Computed values

| formula | space group | method | result |
|---|---|---|---|
| CsLiAlF5 | Imma | hybrid DFT (HSE06) | theoretical least direct gap 9.08 eV |
| Bi2ZrO4F2 | Aea2 | hybrid DFT (HSE06) | theoretical least direct gap 4.13 eV; density 7.20 g/cm³; energy above competing phases 100 meV/atom |